Calculated properties

reduced-density amorphous InGaZnO4 (ρ = 5.24 g cm⁻³), O atom (bonded to 1 In and 2 Ga; 2.71 Å from the defect) at an O vacancy (charge 0; the missing O was bonded to 1 In, 1 Ga and 1 Zn; nearest metals Zn at 1.6 Å, Ga at 1.8 Å, In at 2.5 Å, Zn at 2.6 Å and In at 3.1 Å); LAK on r2SCAN geometries (remark: such values missed their lab check; a learned potential made the glass); quadrupole coupling C_Q of ¹⁷O: 5.15 MHz
amorphous In-Ga-Zn-O (In:Ga:Zn = 3:1:1), O atom (bonded to 3 In and 1 Zn at 2.02 to 2.28 Å), defect-free, melt-quenched sample 3; r2SCAN (remark: such values missed their lab check; a learned potential made the glass); quadrupole coupling C_Q of ¹⁷O: -2.11 MHz; field-gradient asymmetry η: 0.14
amorphous In-Ga-Zn-O (In:Ga:Zn = 3:1:2), O atom (bonded to 3 In and 1 Zn at 2.00 to 2.19 Å), defect-free, melt-quenched sample 3; r2SCAN (remark: such values missed their lab check; a learned potential made the glass); quadrupole coupling C_Q of ¹⁷O: -1.59 MHz; field-gradient asymmetry η: 0.60
amorphous In-Ga-Zn-O (In:Ga:Zn = 2:1:1), O atom (bonded to 2 In, 1 Ga and 1 Zn; 3.38 Å from the defect) at an O vacancy (charge +2; the missing O was bonded to 2 In, 1 Ga and 1 Zn; nearest metals Zn at 2.2 Å, Ga at 2.4 Å, In at 2.4 Å, In at 2.6 Å and Zn at 3.5 Å); LAK on r2SCAN geometries (remark: such values missed their lab check; a learned potential made the glass); quadrupole coupling C_Q of ¹⁷O: -2.28 MHz
amorphous In-Zn oxide (In:Zn = 1:1), O atom (bonded to 1 In and 3 Zn; 3.94 Å from the defect) at an O vacancy holding two H (charge 0; as two H on metals; the missing O was bonded to 4 In; nearest metals In at 2.1 Å, In at 2.2 Å, In at 2.2 Å, In at 2.3 Å and Zn at 3.5 Å); r2SCAN (remark: such values missed their lab check; a learned potential made the glass); quadrupole coupling C_Q of ¹⁷O: 1.07 MHz; field-gradient asymmetry η: 0.12
amorphous In-Ga-Zn-O (In:Ga:Zn = 2:1:2), O atom (bonded to 1 In, 2 Ga and 1 Zn; 3.33 Å from the defect) at an O vacancy holding one H (charge -1; as H on metal; the missing O was bonded to 2 In, 1 Ga and 1 Zn; nearest metals Zn at 1.9 Å, In at 2.0 Å, In at 2.5 Å, Ga at 2.6 Å and Zn at 3.2 Å); HSE06 on r2SCAN geometries (remark: such values missed their lab check; a learned potential made the glass; metals trap two of the electrons, and in HSE06 such forms are almost never as stable as charge +1); quadrupole coupling C_Q of ¹⁷O: -3.72 MHz
a-In-Ga-O (cation ratio In:Ga = 1:1), O atom (bonded to 2 In and 1 Ga; 3.42 Å from the defect) at interstitial H (charge -1; as a hydroxyl; nearest metals In at 2.6 Å, In at 2.7 Å, Ga at 2.8 Å, In at 2.8 Å and In at 3.0 Å); LAK on r2SCAN geometries (remark: such values missed their lab check; a learned potential made the glass; the structure isn't a minimum in HSE06; metals trap two of the electrons, and in HSE06 such forms are almost never as stable as charge +1; includes a lasting rearrangement of the glass); quadrupole coupling C_Q of ¹⁷O: 5.25 MHz
amorphous In-Ga-Zn-O (In:Ga:Zn = 1:1:4), O atom (bonded to 1 In, 1 Ga and 1 Zn at 1.82 to 2.19 Å), defect-free, melt-quenched sample 2; r2SCAN (remark: such values missed their lab check; a learned potential made the glass; the sign means little, as η is near 1); quadrupole coupling C_Q of ¹⁷O: -4.77 MHz; field-gradient asymmetry η: 0.97